[LDA] CsK₃AuCl₃ [Pm3̄m]: bulk modulus B_0 = 20 GPa
[MACE-MPA-0 (machine-learned potential)] Li5Pt [P-62m]: bulk modulus B_0 = 28 GPa